Cd<sub>2</sub>Th (11-20) (#191), 5.0 Å thick; r²SCAN; mean NN distance: 3.209 Å; film thickness measured between the outermost atomic centers: 3.083 Å; closest atom–atom distance: 3.166 Å
CsCl-type cobalt monoaluminide, point defect Hf<sub>Al</sub>, 1-in-16 replacement; r2SCAN+SOC; density of states within about 0.4 eV of the Fermi energy: 0.511 states/eV per atom